Within ωB97M-V without VV10//ωB97X-D3(BJ), gaseous MoO2Cl(NMe2) (name: chloro(dimethylamido)dioxomolybdenum) (remark: not checked against measurements) is found to have an isotropic static electronic polarizability of 14.1 Å^3.
polar orthorhombic (Pca21) Hf0.5Zr0.5O2 with S on 3.12% of the anion sites (stress-free, one quasi-random Hf16Zr16O62S2 cell, uniform polarization reversal through the tetragonal structure) was studied in PBEsol (remark: not checked against measurements; the tetragonal structure is distorted), where its polarization switching barrier equals 84.6 meV per formula unit, its total energy change on polarization reversal with the dopant configuration frozen equals 1.1 meV per formula unit and its switched charge density along c divided by two (Ps) equals 60.3 μC/cm2.
Within PBE0-D3(BJ), gaseous PdCp2 (remark: a ground state's spin is unsure) is found to have a R(Pd-C), central atom-ligand of 2.363 Å, an IAO charge on the central Pd of 0.84 e and a Bader charge of the central Pd atom of 0.51 e.
adsorbed atomic Ca on the Al-terminated surface of (112)-oriented I4/mmm Al4Ca (ideal cut, lowest-energy termination) was studied in r²SCAN + transition-state theory with r²SCAN vibrations (remark: this method missed its lab check on pure metals' adatoms), where its log10 of the defect diffusivity along [-110] in cm²/s at 300 °C equals -8.3, its common logarithm of the surface mass-transport product δD (cm³/s) for diffusion along [-110] in stoichiometric material at 100 °C equals -31.9, its common logarithm of the surface mass-transport product δD (cm³/s) for diffusion along [-110] in stoichiometric material at 300 °C equals -24.1 and its common logarithm of the surface mass-transport product δD (cm³/s) for diffusion along [-110] in stoichiometric material at 400 °C equals -21.9.